At the PBEsol on HSE06 geometries level, C on B's site next to interstitial H in BN [F-43m] (charge +1, spin 1/2, about C3v symmetry) shows a total spin population on the B atoms of 0.13 electrons, a total spin population on the C atoms of 0.41 electrons, a total spin population on the H atoms of 0.11 electrons and a total spin population on the N atoms of 0.34 electrons.

At the HSE06 level, the tin-vacancy pair (SnGa–VGa) in GaN (charge +1, spin 3/2, about Cs symmetry, nucleus: Sn with 4 N at 1.99 to 2.08 Å, part of the defect, 4.67 Å from the atom with the most spin) (remark: the ground state is unsure; the isotropic part lacks core polarization) shows an isotropic ¹¹⁹Sn hyperfine coupling constant A_iso of 16.1 MHz and an anisotropic ¹¹⁹Sn hyperfine coupling constant b (A∥ = a + 2b) of 0.65 MHz.

According to PBEsol, the band of the bend of CH bonded to two C and Ru (the 5th highest in wavenumber of 6 such; 7 modes per cell) at the reacting site after the step RuCp2 → C10H9Ru* + H* (RuCp2 dissociates at a C-H bond of a ring) on bare Ru(0001) (1.0 nm² cell) (remark: such values missed their lab check in r2SCAN+rVV10; the product may have lower forms) has an intensity-weighted average harmonic wavenumber of 799 1/cm.

According to r2SCAN+rVV10 with HSE06 band edges, interstitial Au in α-As2Te3 [C2/m] (with chemical potentials relative to the elements of 0 eV for Au) (remark: a lower state may be missing; not checked against measurements) has a formation energy at the VBM for charge state +3 of 0.55 eV, a formation energy at the VBM for charge state +1 of 0.42 eV and a formation energy at the VBM for charge state 0 of 1.18 eV.

According to r2SCAN, the bound Br–vacancy pair, with the vacancy on the Au site, in Al2Au [Fm-3m] (Br adjacent to 8 Al) has a Bader charge on Br of -1.05 e and a Br Bader volume of 30.4 Å³.

According to optB88-vdW//rev-vdW-DF2, SiH2Cl2(ads) → SiH2Cl(ads) + Cl(ads) on iPr-dad-precovered (0.6 nm⁻²) Co/Si-terminated CoSi(100) (1.56 nm² cell, iPr-dad: 1,4-diisopropyl-1,4-diazabutadiene) (remark: the same calculation in rev-vdW-DF2 missed its lab check on clean surfaces' barriers; the barrier may be far too high, as the path may not begin at the reactant's lowest pose; the clean surface's value is doubtful; the clean surface's cell may differ in width) has a ΔEa,app (covered − clean), with gas-phase reference states of -0.22 eV.

At the TASK level, a Si vacancy with 2 N in place of 2 C beside it near the interface of SiO2 on the polar faces of 4H-SiC (3.2 Å into the 4H-SiC from its (0001) silicon-face interface with SiO2 (interface 1)) (remark: one site in one model; a broken-symmetry spin state; the same calculation in HSE06 missed its lab check) shows a thermodynamic transition level ε(0/-1) relative to the 4H-SiC valence band maximum of 1.01 eV.

At the ωB97X-D3(BJ) level, the reactant complex of the gas-phase abstraction Ni(dmap)2 + CH3 → Ni(CH3N(CH3)CH2C(CH3)O)(dmap) + CH4 (doublet; dmap: 1-dimethylamino-2-propoxide) shows a ΔS(298 K, 1 bar) relative to separated reactants of -134.9 J/(mol K), a bond length d_Ni–C of the additional bond between the two reacting species of 1.91 angstrom, a MBO of the extra Ni–C bond between the two reactants of 1.01, an overall charge on the first reactant's atoms by Hirshfeld (stockholder) partitioning of 0.07 e and a Nα − Nβ on the first reactant fragment of 0.98.